Calculated properties

Q: What does AMSET (on r2SCAN's bands) give for In2Te2S in Cc (wavelength: 405, thickness: 500, diameter: 20, bias: 1.2, gap: HSE06, bands: semilocal)?
A: The electron mobility in the photodiode is 151.6 cm² V⁻¹ s⁻¹ and the μ_h (photodiode) is 25.1 cm² V⁻¹ s⁻¹.

Task: estimate the AMSET (on r2SCAN's bands) result for rhombohedral MgHgTe2 in R3m, #160.
Answer: electron mobility in the photodiode 865.3 cm² V⁻¹ s⁻¹ and μ_h (photodiode) 73.1 cm² V⁻¹ s⁻¹

Task: estimate the AMSET (on r2SCAN's bands) result for monoclinic CaAl2O4 in P2_1, #4 (wavelength: 193, thickness: 2000, diameter: 50, bias: 3, gap: HSE06, bands: semilocal).
Answer: electron mobility in the photodiode 32.6 cm² V⁻¹ s⁻¹ and μ_h (photodiode) 0.9 cm² V⁻¹ s⁻¹

Task: estimate the AMSET (on r2SCAN's bands) result for rhombohedral Sr3Sb2Te2S4 in R-3m, #166.
Answer: electron mobility in the photodiode 63.1 cm² V⁻¹ s⁻¹ and μ_h (photodiode) 4.4 cm² V⁻¹ s⁻¹

Task: estimate the AMSET (on HSE06's bands) result for rhombohedral Cd5SeS4 in R3m, #160.
Answer: electron mobility in the photodiode 282.4 cm² V⁻¹ s⁻¹ and μ_h (photodiode) 32.4 cm² V⁻¹ s⁻¹

Task: estimate the AMSET (on r2SCAN's bands) result for cubic LaPtI in P2_13, #198 (wavelength: 530, thickness: 600, diameter: 10, bias: 0.5, gap: HSE06, bands: semilocal).
Answer: electron mobility in the photodiode 5.1 cm² V⁻¹ s⁻¹ and μ_h (photodiode) 6.0 cm² V⁻¹ s⁻¹

Task: estimate the AMSET (on HSE06's bands) result for Sb4Se3S3 in P21/m.
Answer: electron mobility in the photodiode 35.2 cm² V⁻¹ s⁻¹ and μ_h (photodiode) 10.1 cm² V⁻¹ s⁻¹

Q: What does AMSET (on r2SCAN's bands) give for Sr3Ga2N4 in Pnna (wavelength: 355, thickness: 2000, diameter: 50, bias: 3, gap: HSE06, bands: semilocal, shift: 0.34) (remark: with an input set by hand)?
A: The electron mobility in the photodiode is 69.6 cm² V⁻¹ s⁻¹ and the μ_h (photodiode) is 1.4 cm² V⁻¹ s⁻¹.

Q: What does AMSET (on HSE06's bands) give for orthorhombic BiCuTe2 in Pnma, #62?
A: The electron mobility in the photodiode is 63.7 cm² V⁻¹ s⁻¹ and the μ_h (photodiode) is 42.9 cm² V⁻¹ s⁻¹.

Q: What does AMSET (on r2SCAN's bands) give for tetragonal PbBiO2I in I4mm, #107?
A: The electron mobility in the photodiode is 5.6 cm² V⁻¹ s⁻¹ and the μ_h (photodiode) is 5.1 cm² V⁻¹ s⁻¹.

Q: What does AMSET (on HSE06's bands) give for monoclinic Zn2Si2SbAs3 in C2, #5?
A: The electron mobility in the photodiode is 1503.6 cm² V⁻¹ s⁻¹ and the μ_h (photodiode) is 609.8 cm² V⁻¹ s⁻¹.

Q: What does AMSET (on r2SCAN's bands) give for Ag2ZnSiO4 in Pc?
A: The electron mobility in the photodiode is 50.6 cm² V⁻¹ s⁻¹ and the μ_h (photodiode) is 1.1 cm² V⁻¹ s⁻¹.

Q: What does AMSET (on HSE06's bands) give for Cd4BeS5 in I-4?
A: The electron mobility in the photodiode is 190.2 cm² V⁻¹ s⁻¹ and the μ_h (photodiode) is 18.9 cm² V⁻¹ s⁻¹.

Task: estimate the AMSET (on r2SCAN's bands) result for triclinic Na2Zn11Mo12O48 in P1, #1.
Answer: electron mobility in the photodiode 0.8 cm² V⁻¹ s⁻¹ and μ_h (photodiode) 0.2 cm² V⁻¹ s⁻¹

Task: estimate the AMSET (on r2SCAN's bands) result for beta-HfMo2O8 in C2/c, #15.
Answer: electron mobility in the photodiode 10.0 cm² V⁻¹ s⁻¹ and μ_h (photodiode) 3.6 cm² V⁻¹ s⁻¹

Q: What does AMSET (on r2SCAN's bands) give for orthorhombic Bi2S3 in Pnma, #62?
A: The electron mobility in the photodiode is 28.2 cm² V⁻¹ s⁻¹ and the μ_h (photodiode) is 7.7 cm² V⁻¹ s⁻¹.

Q: What does AMSET (on r2SCAN's bands) give for orthorhombic NaInP2Se6 in Fdd2, #43 (wavelength: 213, thickness: 1000, diameter: 30, bias: 2, gap: HSE06, bands: semilocal)?
A: The electron mobility in the photodiode is 10.7 cm² V⁻¹ s⁻¹ and the μ_h (photodiode) is 1.7 cm² V⁻¹ s⁻¹.

Task: estimate the AMSET (on HSE06's bands) result for monoclinic GeSiS3 in C2/m, #12.
Answer: electron mobility in the photodiode 75.7 cm² V⁻¹ s⁻¹ and μ_h (photodiode) 18.7 cm² V⁻¹ s⁻¹

Q: What does AMSET (on r2SCAN's bands) give for tetragonal Zn5SeS4 in I-4m2, #119?
A: The electron mobility in the photodiode is 310.1 cm² V⁻¹ s⁻¹ and the μ_h (photodiode) is 26.7 cm² V⁻¹ s⁻¹.

Task: estimate the AMSET (on HSE06's bands) result for triclinic Ag2HgSiTe3Se in P1, #1 (wavelength: 940, thickness: 600, diameter: 5, bias: 1.2, gap: HSE06, bands: hse06).
Answer: electron mobility in the photodiode 245.6 cm² V⁻¹ s⁻¹ and μ_h (photodiode) 34.6 cm² V⁻¹ s⁻¹

Q: What does AMSET (on r2SCAN's bands) give for Ba2MgTeO6 in Fm-3m?
A: The electron mobility in the photodiode is 65.8 cm² V⁻¹ s⁻¹ and the μ_h (photodiode) is 4.8 cm² V⁻¹ s⁻¹.

Q: What does AMSET (on r2SCAN's bands) give for AcGaO3 in Pm-3m?
A: The electron mobility in the photodiode is 127.7 cm² V⁻¹ s⁻¹ and the μ_h (photodiode) is 6.3 cm² V⁻¹ s⁻¹.

Task: estimate the AMSET (on HSE06's bands) result for SiSe in Cmc21.
Answer: electron mobility in the photodiode 75.5 cm² V⁻¹ s⁻¹ and μ_h (photodiode) 27.5 cm² V⁻¹ s⁻¹

Q: What does AMSET (on r2SCAN's bands) give for HgBeS2 in Pna21 (wavelength: 355, thickness: 2000, diameter: 50, bias: 3, gap: HSE06, bands: semilocal)?
A: The electron mobility in the photodiode is 88.8 cm² V⁻¹ s⁻¹ and the μ_h (photodiode) is 12.6 cm² V⁻¹ s⁻¹.

Q: What does AMSET (on r2SCAN's bands) give for triclinic NaErP2S6 in P-1, #2?
A: The electron mobility in the photodiode is 7.2 cm² V⁻¹ s⁻¹ and the μ_h (photodiode) is 2.3 cm² V⁻¹ s⁻¹.

Task: estimate the AMSET (on r2SCAN's bands) result for orthorhombic Sr7TiN6 in Pbcn, #60.
Answer: electron mobility in the photodiode 30.1 cm² V⁻¹ s⁻¹ and μ_h (photodiode) 0.9 cm² V⁻¹ s⁻¹

Q: What does AMSET (on r2SCAN's bands) give for Cu2ZnSiSe2S2 in C2?
A: The electron mobility in the photodiode is 386.1 cm² V⁻¹ s⁻¹ and the μ_h (photodiode) is 37.8 cm² V⁻¹ s⁻¹.

Task: estimate the AMSET (on r2SCAN's bands) result for orthorhombic ZrGeTe4 in Cmc2_1, #36 (wavelength: 2000, thickness: 2000, diameter: 20, bias: 3, gap: HSE06, bands: semilocal).
Answer: electron mobility in the photodiode 163.6 cm² V⁻¹ s⁻¹ and μ_h (photodiode) 154.6 cm² V⁻¹ s⁻¹

Task: estimate the AMSET (on r2SCAN's bands) result for cubic KMgBO3 in P2_13, #198.
Answer: electron mobility in the photodiode 22.0 cm² V⁻¹ s⁻¹ and μ_h (photodiode) 1.5 cm² V⁻¹ s⁻¹

Q: What does AMSET (on HSE06's bands) give for tetragonal CuZn2GaTe4 in I-42m, #121?
A: The electron mobility in the photodiode is 555.5 cm² V⁻¹ s⁻¹ and the μ_h (photodiode) is 141.2 cm² V⁻¹ s⁻¹.

Task: estimate the AMSET (on r2SCAN's bands) result for orthorhombic Sr3Al2N4 in Pnna, #52.
Answer: electron mobility in the photodiode 43.1 cm² V⁻¹ s⁻¹ and μ_h (photodiode) 1.5 cm² V⁻¹ s⁻¹

Task: estimate the AMSET (on r2SCAN's bands) result for NaLiTe in Pnma (wavelength: 230, thickness: 2000, diameter: 80, bias: 5, gap: HSE06, bands: semilocal).
Answer: electron mobility in the photodiode 27.0 cm² V⁻¹ s⁻¹ and μ_h (photodiode) 13.9 cm² V⁻¹ s⁻¹